Calculated properties

With transition-state theory on rev-vdW-DF2//r²SCAN+rVV10, we obtain for the reaction O-H* + TaCl5 → O-TaCl4* + HCl (first ligand exchange) on α-cristobalite SiO2(101) with 4.9 single Si-OH groups per nm² (1.63 nm² slab cell) (remark: r2SCAN+rVV10 missed its lab check on barriers; the products lie above the transition state) a base-10 logarithm of the per-site rate (s⁻¹, per free site) of barrier crossing from the gas at 1 Torr and 200 °C of 4.1, a base-10 logarithm of the per-site rate (s⁻¹, per free site) of barrier crossing from the gas at 1 Torr and 300 °C of 3.4, a base-10 logarithm of the per-site rate (s⁻¹, per free site) of barrier crossing from the gas at 1 Torr and 400 °C of 2.8, a lg(k/s⁻¹), adsorbed state → TS, at 100 °C of 6.6, a lg(k/s⁻¹), adsorbed state → TS, at 200 °C of 7.8 and a lg(k/s⁻¹), adsorbed state → TS, at 300 °C of 8.6.
Calculations on a hydrogen interstitial in baddeleyite (zirconium dioxide) with r²SCAN with HSE06 band edges (remark: a lower state may be missing) yield a highest stable charge state of 1 e and a lowest stable defect charge state of -1 e.
With DFT (r2SCAN), we obtain for an O atom (bonded to 1 In and 3 Zn at 1.90 to 2.27 Å) in a-InGaZnO4 obtained at a quenching rate of 270 K ps⁻¹ (defect-free, melt-quenched sample 3) (remark: such values missed their lab check; a learned potential made the glass) a ¹⁷O quadrupole coupling C_Q (eQV_zz/h) of 1.42 MHz and an electric-field-gradient (EFG) asymmetry η of 0.62.
With DFT (r2SCAN), we obtain for substitutional Mn on the B site at the (111) intrinsic stacking fault in cubic BN (boron nitride) [F-43m] (net charge -1 e) (remark: not checked against measurements) a dopant segregation energy at the site closest to the fault plane, taken from the side of the polar fault with the lower dopant energy, negative values meaning segregation is favored of -0.307 eV.
With LDA on r²SCAN+rVV10 geometries, we obtain for Si in place of Zr at the 180° domain wall on (100) in polar orthorhombic (Pca21) ZrO2 (with the tetragonal pattern kept and the polar layers in register, charge 0, defect at (0, 0, 0) of the non-polar parent's cell, one defect per 51 Å² of wall, wall moving with oxygen staying in its cation tetrahedron) (remark: not checked against measurements; the defect partly reverses its neighbours; the wall slides freely from some places; the fixed cell favours places midway through a step; depends on the cell's width; a well on the path isn't counted; only estimated from the clean wall's barrier) a largest overall uphill energy for the domain wall to get past the defect, easier of the two directions of 0.684 eV and an overall activation energy for the domain wall to cross the defect, harder direction of 1.177 eV.
With DFT (r2SCAN), we obtain for titanium incorporated on the aluminum sublattice in C16 copper dialuminide (remark: not checked against measurements) an Ω_rel of 0.3 Å³, a dE_f/dε for biaxial strain in the (001) plane, tension positive of 12 meV/% and a formation energy change per unit tensile strain under [100] uniaxial stress of 4 meV/%.
Calculations on Mo3Si [Pm-3n] with RPBE on rescaled r²SCAN geometries (remark: not checked against measurements) yield a bulk Sharvin conductance per unit area in the [1-21] direction at 300 K of 0.775 ×10¹⁵ S/m².
Calculations on an O atom (bonded to O, and to Si of the surface; one of 2 alike) of intact adsorbed O3 on pristine (010) facet of Pnma NiSi (smallest lattice constant b) (areal coverage of 0.89 per square nanometer) with RPBE ΔSCF on r²SCAN+rVV10 geometries (remark: its lab check passed, but had no case like this; the thin slab distorts; the surface is metastable, as it has a lower form; at best metastable, as a reacted form is lower) yield a binding energy of the O 1s photoemission line (zero at the Fermi level, calibrated using one measured line) of 531.27 eV.
Calculations on HfCl4 adsorbed on a full inhibitor layer of 1-octanethiol (bound by OctSH → C8H17S* + ½ H2; 6.1 per nm²) on clean Cu(111) (1.48 nm² surface unit cell, gas-phase pressure of 10 Pa) with transition-state theory on r²SCAN+rVV10 (remark: not checked against measurements; with estimated vibrations) yield a log10 of the fractional coverage of physisorbed or chemisorbed intact molecules in equilibrium with the gas at 250 °C, not counting reactions of -10.7.
With r²SCAN+rVV10, we obtain for the reaction Al(CH3)3(g) → Al(CH3)2* + CH3* (dissociative adsorption; Al(CH3)2 goes to the P atom and CH3 to the In atom) at two bonded surface atoms (bare In and bare P) on clean (110) InP (periodic cell with a 1.47 nm² cross section) (remark: not checked against measurements) an energy of adsorption of the unreacted species (exothermic taken as negative) of -1.45 eV and an energy change on forming the product from the separated reactants of -1.30 eV.
Calculations on a gain peak (mostly the antisymmetric C-H stretch of CH3 bonded to N; the lower in wavenumber of 2 such) in the infrared difference spectrum (after less before, reacting groups only, field normal to the surface, 20 cm-1 line width) of the step SiMe3(NMe2) → SiMe3* + NMe2* on unpassivated Si(100) reconstructed into asymmetric dimers with p(2×2) periodicity (lateral cell size 1.2 nm²) with r²SCAN+rVV10 (remark: not checked against measurements; this method's intensities are noisy on Si and Ge, and weak ones by twofold or more; the product may have lower forms) yield an IR intensity gain per cell, expressed as a single line of equal peak height of 24 km/mol.
With ωB97X-D3(BJ), we obtain for gaseous SO2H2⁻ (doublet, anion of: dihydridodioxosulfur) (remark: the ion is at best metastable) a zero-point energy of 0.567 eV, a lowest harmonic wavenumber ν̃_min of 432 cm-1 and a maximum harmonic wavenumber ν̃_max of 1614 cm-1.